DFT results

hybrid DFT (HSE06) predicts that Rh at the Ga position (Rh_Ga) in GaN (charge +1, spin 1/2, about C1 symmetry, nucleus: Ga with 4 N at 1.93 to 1.94 Å, 3.27 Å from the atom with the most spin) (remark: the isotropic part lacks core polarization) has a gallium-69 hyperfine parameter along the principal axis of weakest coupling of 13.1 MHz, a middle principal value of A(⁶⁹Ga) by magnitude of 15.5 MHz and a largest-magnitude principal value of the ⁶⁹Ga hyperfine tensor of 26.2 MHz.